Task: estimate the HSE06 ΔSCF on r2SCAN+rVV10 geometries result for a C atom (bonded to 2 C and O) of intact adsorbed hexafluoroacetylacetone (enol) on bare m-HfO₂(001) surface (surface coverage 0.95 nm⁻²) (remark: its lab check passed, but had no case like this; the surface is metastable, as it has a lower form; at best metastable, as a reacted form is lower; a bond of the surface opens).
Answer: C 1s binding energy (referenced to the vacuum level of the adsorbate-free surface, calibrated to one measured line) 292.69 eV

Task: estimate the r2SCAN ΔSCF on r2SCAN+rVV10 geometries result for a C atom (in C10H10O3Y; bonded to H, O and 2 C; one of 2 alike) of the adsorbed product of the step O-Y(C5H5)2* + O3 → O-Y(C5H5)(C5H5O3)* (earlier: YCp3 binds at O-H and loses Cp as CpH) on hydroxylated α-cristobalite SiO₂(101) (single silanols, 4.9 OH/nm²) (surface coverage 0.61 nm⁻²) (remark: its lab check passed, but had no case like this; the product may have lower forms).
Answer: C 1s binding energy (referenced to the vacuum level of the adsorbate-free surface, calibrated to one measured line) 291.70 eV

Task: estimate the RPBE ΔSCF on r2SCAN+rVV10 geometries result for a C atom (bonded to 3 F, and to Ru of the surface) of intact adsorbed CF3 on Ru(0001) with one fcc-bound H atom per top-layer Ru atom (surface coverage 0.99 nm⁻²) (remark: its lab check passed, but had no case like this; at best metastable, as a reacted form is lower).
Answer: C 1s binding energy (referenced to the Fermi level, calibrated to one measured line) 289.19 eV

Task: estimate the HSE06 ΔSCF on r2SCAN+rVV10 geometries result for a C atom (in a molecule with no bond to the surface; bonded to 3 H and C; one of 2 alike) of intact adsorbed SiMe3(NEt2) on a-Al₂O₃ (7.2 OH/nm²) (surface coverage 0.90 nm⁻²) (remark: its lab check passed, but had no case like this; one small patch, and a learned potential made the glass; the surface is metastable, as it has a lower form).
Answer: C 1s binding energy (referenced to the vacuum level of the adsorbate-free surface, calibrated to one measured line) 289.83 eV